Simulation summary

Crystal, Space group, Case, Theory, Remark, Result
gas-phase reaction Cr(CO)5(PMe3) → Cr(CO)5 + PMe3, -, -, a collision-limit estimate on CCSD(T)//PBE0-D3(BJ), not checked against measurements; the program warned about an electronic state, log10 of an upper bound on the high-pressure rate constant in s⁻¹ (200 °C) -5.4; log10 of an upper bound on the high-pressure rate constant in s⁻¹ (300 °C) -1.3; log10 of an upper bound on the high-pressure rate constant in s⁻¹ (400 °C) 1.6
Ru(0001)-(1×1)-H with H in all fcc hollows, -, "C atom (in CH4, which has no bond to the surface; bonded to 4 H) of reacted AlMe2(OiPr) (split into C4H10AlO (on Ru) and CH4 (with H from the slab, with no bond to the surface)), surface concentration Γ = 0.99 nm⁻²", PBEsol ΔSCF on r2SCAN+rVV10 geometries, "its lab check passed, but had no case like this; other products may be lower; the hole is probably overscreened in this small cell", "core-level C 1s binding energy (from the Fermi level, calibrated to one measured line) 284.50 eV"
amorphous indium gallium zinc oxide with an atomic ratio of In:Ga:Zn = 1:2:1, -, "In atom (bonded to 5 O; 3.84 Å from the defect) at an O vacancy holding two H (charge +2; as one H on metal and a hydroxyl; the missing O was bonded to 1 In, 2 Ga and 1 Zn; nearest metals Ga at 1.7 Å, Ga at 2.2 Å, In at 2.4 Å, Zn at 2.5 Å and Zn at 3.6 Å)", HSE06 on r2SCAN geometries, "such values missed their lab check, which had only other elements; a learned potential made the glass", quadrupole coupling C_Q of ¹¹⁵In 254 MHz
AlCl3 on AlN(0001) with the top Al atoms 75% OH- and 25% H2O-covered, -, "molecular adsorption, coverage 1.00 nm⁻²", r2SCAN+rVV10, "the slab has an unscreened polarization field; the surface is metastable, as it has a lower form; a bond of the surface opens", "shortest bond from adsorbate Al to surface O 1.95 Å; shortest hydrogen bond (O-H···Cl, from the surface's H to the acceptor) 1.89 Å; largest change in Al-Cl bond length on adsorption 0.237 Å"
erbium-doped wurtzite GaN (25% of cation sites), -, "fully relaxed Ga36Er12N48 supercell, one special quasi-random structure", DFT-HSE06, the same calculation in r2SCAN+rVV10 missed its lab check, optical permittivity perpendicular to c 5.46; optical permittivity along c 5.55
wurtzite GaN, -, "point defect Zn_Ga, overall spin moment 1 μB when the defect charge is 0, 0 μB when it is -1", HISS, from an extrapolated curve; such values missed their lab check, "relaxation energy (charge 0, from the geometry of charge -1) 0.61 eV; Huang Rhys factor (charge 0, from the geometry of charge -1) 19"
low-cristobalite SiO2(101) with 4.9 single silanol groups per square nanometre, -, "reaction O-H* + SiMe3(OEt) → O-SiMe2(OEt)* + CH4 (first ligand exchange), 1.63 nm² supercell", transition-state theory on rev-vdW-DF2//r2SCAN+rVV10, r2SCAN+rVV10 missed its lab check on barriers, "log10 of the rate constant of crossing the barrier in s⁻¹ (from the adsorbed state, 100 °C) -13.0; log10 of the rate constant of crossing the barrier in s⁻¹ (from the adsorbed state, 200 °C) -7.8; log10 of the rate constant of crossing the barrier in s⁻¹ (from the adsorbed state, 300 °C) -4.4; log10 of the rate constant of crossing the barrier in s⁻¹ (from the adsorbed state, 400 °C) -2.0"
Ir(EtCp) adsorbed on Ir(211), -, -, r2SCAN+rVV10//rev-vdW-DF2, the same calculation in rev-vdW-DF2 missed its lab check, "formation energy (against Ir(s), CH4(g) and H2(g)) 5.02 eV"
amorphous In-Zn oxide (In:Zn = 1:3), -, "O atom (neighbours Zn at 1.86 Å (which has 4 O), Zn at 1.88 Å (3 O), Zn at 1.94 Å (4 O); 3.07 Å from the defect) at an O vacancy (charge +1; the missing O was bonded to 4 Zn; nearest metals Zn at 1.7 Å, Zn at 2.0 Å, Zn at 2.4 Å, Zn at 2.5 Å and Zn at 3.4 Å)", LAK on r2SCAN geometries, not checked against measurements; a learned potential made the glass; this form is never the stable one in HSE06, isotropic ¹⁷O hyperfine coupling -46.9 MHz; principal ¹⁷O hyperfine value (smallest in size) -36.4 MHz; principal ¹⁷O hyperfine value (middle in size) -36.7 MHz; principal ¹⁷O hyperfine value (largest in size) -67.7 MHz
[Cu(C3H6NO2)(H2O)4]+ in aqueous media, -, "octahedral, doublet, ligand bound by 1 amine N and 1 carboxyl O; ligand, in any protonation state: β-alaninate", B3LYP-D4/C-PCM with no outer waters, -, highest harmonic wavenumber 3844 cm-1
single N-for-O substitution in an amorphous oxide with cation composition In:Ga:Zn = 5:1:3, -, "oxygen position formerly bound to zinc (2.06 Å) and indium (2.09, 2.12, 2.46 Å), electron chemical potential at the CBM, atomic references ½N2 and ½O2", DFT-r2SCAN, "a learned potential made the glass; not checked against measurements, and a related check on crystals missed; one site in one model", formation energy (charge +1) 5.22 eV; formation energy (charge -1) 4.43 eV
polar orthorhombic HfO2 (space group 29) with a cation-site Si fraction of 6.25%, -, "stress-free boundary conditions, one quasirandom Hf30Si2O64 simulation cell, whole-cell polarization switching that swaps polar and spacer layers", HSE06 on r2SCAN+rVV10 geometries, "not checked against measurements; may be too low, as this method's own top may lie elsewhere", switching barrier 5.6 meV per formula unit
In-Zn-O in the amorphous phase (In:Zn at. ratio 5:1), -, "In atom (bonded to 5 O; 3.62 Å from the defect) at an O vacancy (charge +2; the missing O was bonded to 1 In and 2 Zn; nearest metals In at 2.4 Å, Zn at 2.4 Å, Zn at 2.7 Å, In at 3.6 Å and In at 3.7 Å)", DFT-r2SCAN, "such values missed their lab check, which had only other elements; a learned potential made the glass", quadrupole coupling C_Q of ¹¹⁵In -62 MHz; field-gradient asymmetry η 0.83
W, Im-3m, "free-standing 0.9 nm thick (110) film, 4 atomic layers, 300 K, current along [1-1-1]", PBEsol + non-self-consistent spin-orbit coupling on rescaled r2SCAN geometries, not checked against measurements, ballistic conductance per width (Fermi level shifted by -0.2 eV) 14.7 G₀/nm; ballistic conductance per width (Fermi level shifted by -0.1 eV) 14.9 G₀/nm; ballistic conductance per width (Fermi level shifted by +0.1 eV) 15.9 G₀/nm; ballistic conductance per width (Fermi level shifted by +0.2 eV) 15.7 G₀/nm
SiH2F* dissociation to SiH2* + F* on the NiSi(111) surface exposing both Ni and Si, -, -, r2SCAN+rVV10//rev-vdW-DF2, not checked against measurements, reaction energy (each species adsorbed separately) -0.63 eV
"H-covered, 2×2-reconstructed InP(001) surface", -, "reaction As2(g) → As2* (adsorption of a growth species), one H per dimer, 1.39 nm² cell", HSE06-D3(BJ)//r2SCAN+rVV10, not checked against measurements, adsorption energy (negative if bound) -1.23 eV